crystal; symmetry; system; theory; remark; formation energy [eV]
RhPtPdSn; Pmmm; neutral missing tin atom, 32-atom supercell, referenced to the pure elements; PBEsol; -; 3.91
Ca4Cu; P-1; neutral boron in an interstitial position, Cu-rich limit, 30-atom supercell; SevenNet-0 (machine-learned potential); -; 0.67
Y8Si3Te4Se; R-3m; neutral carbon in an interstitial position, 32-atom supercell, referenced to the pure elements; rMS-RPBEl; doubtful: it includes the strain energy of another functional's geometry; 1.86
InSb2O4Br; P4/mmm; neutral hydrogen in an interstitial position, 32-atom supercell, referenced to the pure elements; PBEsol; -; 1.44
Sc3Hf5N8; R-3m; neutral antisite hafnium on the scandium sublattice, 32-atom supercell, referenced to the pure elements; r2SCAN; doubtful; 0.92
Y6Sb2As3Te; P-1; neutral tellurium self-interstitial, 36-atom supercell, referenced to the pure elements; r2SCAN; -; 3.13
SrAu4Sb; F-43m; neutral antisite antimony on the gold sublattice, 24-atom supercell, referenced to the pure elements; OFR2; doubtful: it includes the strain energy of another functional's geometry; 0.30
ordered Cd0.5Zn0.5S0.25Se0.75; Amm2; neutral missing zinc atom (next to 4 Se), 32-atom supercell, referenced to the pure elements; PBEsol; -; 3.21
In3Ga2N5; R3m; neutral In vacancy (site 1 of 3), 30-atom cell, from the pure elements; r2SCAN+rVV10; doubtful: it includes the strain energy of another functional's geometry; 6.33
Y3TiGa12; P4/mmm; neutral gallium self-interstitial, 32-atom supercell, referenced to the pure elements; MACE-MPA-0 (machine-learned potential); -; 0.32
MgMnBi2S4Cl2; C2/m; neutral H interstitial, 30-atom cell, from the pure elements; HSE06; not the ground state; 1.88
ZrCu7Al5; Cm; neutral missing aluminum atom (next to 4 Al, 6 Cu and 2 Zr), 26-atom supercell, referenced to the pure elements; r2SCAN+SOC; doubtful: it includes the strain energy of another functional's geometry; 2.42